PbCdGeTe4 (I-4) / PET-MAD-S 1.6 (machine-learned potential) / E_f -0.24 eV/atom
IrCu2 (P-3m1) / WC (remark: doubtful: it includes the strain energy of another functional's geometry) / E_f 0.07 eV/atom
Ca2NbSnO6 (I4/m) / MACE-MPA-0 (machine-learned potential) / E_f -2.59 eV/atom
RePBr (P-6m2) / MACE-MPA-0 (machine-learned potential) (remark: doubtful: it includes the strain energy of another functional's geometry) / E_f 0.25 eV/atom
K4ZnPAs (R3m) / MACE-MPA-0 (machine-learned potential) / E_f -0.43 eV/atom
Cd3Se2Te (P-3m1) / DFT (r2SCAN) / E_f -0.54 eV/atom
HfWO5 (C2/m), ordering with Cm symmetry, 71% of pairs unlike / DFT (PBE) (remark: doubtful: it includes the strain energy of another functional's geometry) / E_f -2.65 eV/atom
ZrZn2Al (P4/mmm) / rSCAN (remark: doubtful: it includes the strain energy of another functional's geometry) / E_f -0.44 eV/atom
GeBiSbS4, 2D sheet / DFT (r2SCAN) / E_f -0.24 eV/atom
NaCu2CrF7 (C2/c) / PBE+U / E_f -2.39 eV/atom
ordered Hf0.25Zr0.75O2 (I-42m) / DFT (PBE) / E_f -3.48 eV/atom
ordered Si0.125Ge0.875 (Pmm2) / PBEsol+D3(BJ) / E_f 0.01 eV/atom
FeCrO4, 2D sheet / RPBE (remark: doubtful: it includes the strain energy of another functional's geometry) / E_f -1.29 eV/atom
ordered ZrSe0.75Te1.25 (Pm) / DFT (PBE) (remark: doubtful: it includes the strain energy of another functional's geometry) / E_f -1.04 eV/atom
Nb3WIr4Si4 (Pm) / DFT (PBEsol) / E_f -0.79 eV/atom
ordered Mg0.5Zn0.5O (R3m) / r2SCAN+D3(BJ) (remark: doubtful: it includes the strain energy of another functional's geometry) / E_f -2.30 eV/atom
W2HfSnS8 (C2/m) / DFT (PBE) / E_f -0.85 eV/atom
In5AlN6 (P31m) / PET-OMat-S+D3(BJ) (machine-learned potential) / E_f -0.28 eV/atom
ordered SnSe0.5S1.5 (R-3m) / DFT-LDA (remark: doubtful: it includes the strain energy of another functional's geometry) / E_f -0.46 eV/atom
Al5PAs3Sb (R3m) / PBE+D3 (remark: doubtful: it includes the strain energy of another functional's geometry) / E_f -0.43 eV/atom
Pb2ZrGeO6 (I4mm), ordering with Amm2 symmetry, 100% of pairs unlike / SevenNet-0+D3(BJ) (machine-learned potential) / E_f -2.03 eV/atom
PbWSe4 (P2/m) / vdW-DF / E_f -0.25 eV/atom
TaHfC (P3m1) / MACE-MPA-0 (machine-learned potential) / E_f -0.66 eV/atom
Tl2FeGeTe4 (I-42m) / DFT (PBE) (remark: doubtful: it includes the strain energy of another functional's geometry) / E_f -0.09 eV/atom